Simulation summary

slab of hexagonal wurtzite Zn$_{0.67}$Mg$_{0.33}$O(0001) in contact on both sides with the (0001) surface of short-circuited zirconium electrodes, 8 cation layers thick, ordered alloy with zigzag minority-cation chains, hcp Zr strained to match the film, single domain | r²SCAN+rVV10 (remark: not checked against measurements) | average out-of-plane polar off-centering of cations relative to anions in the bulk: 0.61 Å
a shorted capacitor of wurtzite GaN (0001) between IrO2-ended SrIrO3(001) electrodes, 8 cation planes thick, cubic perovskite SrIrO3 strained to fit the film, single domain | r²SCAN+rVV10 (remark: not checked against measurements) | average out-of-plane polar off-centering of cations relative to anions in the bulk: 0.64 Å
WZ Zn$_{0.67}$Mg$_{0.33}$O(0001) between Mo-terminated MoN(0001) plates with no voltage across them, 8 cation planes thick, ordered alloy with zigzag chains of the rarer cation, NiAs-type MoN strained to fit the film, single domain | r²SCAN+rVV10 (remark: not checked against measurements) | average out-of-plane polar off-centering of cations relative to anions in the bulk: 0.61 Å
shorted MIM capacitor with a wurtzite Al$_{0.86}$Sc$_{0.14}$N(0001) dielectric and Ta(111) electrodes, 8 cation layers, cation-ordered alloy with the minority species in zigzag chains, body-centered cubic Ta strained into lattice match with the film, sharp-interface monodomain model | r²SCAN+rVV10 (remark: not checked against measurements) | average out-of-plane polar off-centering of cations relative to anions in the bulk: 0.56 Å